Crystal & Symmetry & Case & Functional & Remark & Absolute Seebeck coefficient S(T = 600 K) at doping level N = 1e+18 cm⁻³ [uV/K] & Absolute Seebeck coefficient S(T = 600 K) at doping level N = 1e+19 cm⁻³ [uV/K] & Absolute Seebeck coefficient S(T = 600 K) at doping level N = 1e+20 cm⁻³ [uV/K] & Absolute Seebeck coefficient S(T = 600 K) at doping level N = 1e+21 cm⁻³ [uV/K] \\
\hline
orthorhombic InTiF₅ & Immm & electrons & HSE06 + SOC & - & -806 & -608 & -409 & -211 \\
triclinic BaTi₆O₁₃ & P1̄ & holes & HSE06 + SOC & - & 747 & 549 & 352 & 170 \\
MgZn2N2 & P-3m1 & holes & HSE06 + SOC & - & 674 & 476 & 282 & 123 \\
monoclinic PdSeO₃ & P2₁/m & holes & r2SCAN + SOC & The undoped crystal's own electrons and holes change the coefficient by 10 μV/K or more up to 10¹⁸ per cm³ at 900 K, and the second set's often at heavier doping and lower temperature too. Those values hang on the gap, and on giving electrons and holes the same relaxation time. r2SCAN usually makes a gap too narrow. HSE06 gives these bands a gap of 2.80 eV & 722 & 524 & 328 & 150 \\
orthorhombic Ba₂HfO₄ & Pbam & electrons & r2SCAN + SOC & - & -532 & -335 & -154 & -50 \\
KB21H18 & C2 & electrons & HSE06 + SOC & - & -731 & -532 & -333 & -130 \\
monoclinic LiBa₂AlS₄ & P2₁/m & holes & r2SCAN + SOC & - & 658 & 460 & 266 & 94 \\
Na3BeAlSi2O8 & P21212 & holes & r2SCAN + SOC & - & 822 & 623 & 424 & 220 \\